Calculated properties

compound	space group	system	functional	D(E) averaged from about 0.2 eV below to about 0.2 eV above E_F [states/eV per atom]
(10-11) V3Ru2Ga2 surface	R-3m	10.7 Å slab	DFT (PBEsol)	0.790
Mo2CrRuN4	P3m1	-	r2SCAN meta-GGA	0.612
IrSn2	-	(311) film, about 8 Å thick, with lead in place of the outermost tin	HISS	0.481
(110) CaY2Ru surface	P4/mmm	9.6 Å slab	HSE06 hybrid DFT	0.761